Computed values

According to r2SCAN meta-GGA, orthorhombic La$_{3}$CuGe$_{3}$ in Imm2, orthorhombic (-1% (001) biaxial strain) has a density of states within about 0.2 eV of the Fermi level of 0.766 states/eV per atom, an energy relative to the unstrained cell of 2.103 meV/atom and a mean in-plane stress, positive in tension of -1.424 GPa.

At the r2SCAN meta-GGA level, MgHg6Te7 in R3m shows a calculated band gap of 0.0 eV.

At the DFT (PBEsol) level, monoclinic Au$_{2}$ZnSiS$_{2}$Te$_{2}$ in C2, monoclinic shows a volume of 26 Å³ per atom.

At the LDA (VWN) level, tetragonal LaMo$_{2}$Ga$_{2}$C in P4/mmm, tetragonal shows a calculated band gap of 0.0 eV.

At the DFT (PBEsol) level, monoclinic ordered In$_{0.25}$Ga$_{0.75}$As$_{0.25}$Sb$_{0.75}$ in Cm, monoclinic shows a density of states within about 0.2 eV of the Fermi level of 0.393 states/eV per atom.

At the DFT (PBEsol) level, NbRu5 in Cmmm (on the lattice of NbNi5) shows a lowest optical phonon at the zone centre (negative if imaginary) of 213.8 cm⁻¹.

At the DFT-LDA level, tetragonal FeAlGe in P4/nmm, tetragonal (shear strain of +6.75% between the [110] and [001] directions) shows a lowest optical phonon at the zone centre (negative if imaginary) of 153.5 cm⁻¹.

At the DFT (PBEsol) level, trigonal MgZn$_{5}$S$_{3}$Se$_{3}$ in P3m1, trigonal (remark: doubtful) shows a mean lattice thermal conductivity at 300 K of 11.07 W/(m K) and a lattice thermal conductivity along the c axis at 300 K of 7.503 W/(m K).

At the HSE06 hybrid DFT level, SrCa3O4 in Pm-3m shows a volume of 15 Å³ per atom.

At the r2SCAN+D3(BJ) level, tetragonal Cs$_{2}$GeCl$_{5}$I in I4mm, tetragonal shows a formation energy of -1.6 eV per atom.

At the HSE06 hybrid DFT level, orthorhombic ordered Rb$_{0.5}$Li$_{0.5}$Br in Immm, orthorhombic (uniaxially strained by +0.75% along [100]) shows a calculated smallest direct gap of 5.419 eV.

According to WC, hexagonal BaPtSn in P$\bar{6}$m2, hexagonal has a lowest optical phonon at the zone centre (negative if imaginary) of 67.38 cm⁻¹.

According to BLYP, monoclinic PtGeSTe in C2/m, monoclinic (remark: doubtful: it includes the strain energy of another functional's geometry) has a formation energy of 0.0 eV per atom.

At the r2SCAN+D3(BJ) level, rhombohedral ScZn$_{3}$GaSe$_{6}$ in R3m, rhombohedral shows a lowest optical phonon at the zone centre (negative if imaginary) of 27.70 cm⁻¹.

According to DFT (PBEsol), tetragonal Cd$_{4}$ZnGa in P4/mmm, tetragonal has a formation energy of 0.1 eV per atom.

According to SevenNet-l3i5 (machine-learned potential), orthorhombic K$_{3}$H$_{2}$F in Immm, orthorhombic has a lowest optical phonon at the zone centre (negative if imaginary) of 96.09 cm⁻¹.